Computed values

r2SCAN gives Ga4PAsSb2 (P-4m2, tetragonal) an electron effective mass m* of 0.04 m0.

AK13 gives Ca3Zn3S5Se (P3m1, trigonal) an electron effective mass m* of 0.44 m0.

LAK predicts that RuP4 (C2221, orthorhombic) has an electron effective mass m* of 0.36 m0.

r2SCAN+D3(BJ)-ATM+SOC gives Cs2CaCl2I2 (I4/mmm, tetragonal) an electron effective mass m* of 0.82 m0.

HISS predicts that In4AlAs3Sb2 (Imm2, orthorhombic) has an electron effective mass m* of 0.06 m0.

r2SCAN predicts that K2SnCd2Te4 (C2/m, monoclinic) (remark: doubtful) has an electron effective mass m* of 0.31 m0.

HSE06 predicts that BeCdSe2 (Pmc21) has an electron effective mass m* of 0.17 m0.

PBEsol gives ZnAl2SnN4 (Pm) an electron effective mass m* of 0.17 m0.

AM05 gives RbLiTeO4 (I-4, tetragonal) an electron effective mass m* of 0.72 m0.

r2SCAN predicts that ordered Mg0.2Cd0.8S (I-4m2, tetragonal) has an electron effective mass m* of 0.19 m0.

vdW-DF-cx predicts that GaAsO4 (I41/amd, tetragonal) has an electron effective mass m* of 0.17 m0.

r2SCAN+D3(BJ)-ATM predicts that Al4NP2As (Pmm2, orthorhombic) (remark: doubtful) has an electron effective mass m* of 0.26 m0.

rMGGAC gives Cs2SnCl5Br (I4mm, tetragonal) an electron effective mass m* of 0.64 m0.

v2-sregTM gives CaMg2CdO4 (Cmmm, orthorhombic) an electron effective mass m* of 0.30 m0.

r2SCAN gives Li4CuNCl2 (Immm, orthorhombic) (remark: doubtful) an electron effective mass m* of 0.46 m0.

r2SCAN predicts that ScInAl2N4 (R3m, rhombohedral) has an electron effective mass m* of 0.62 m0.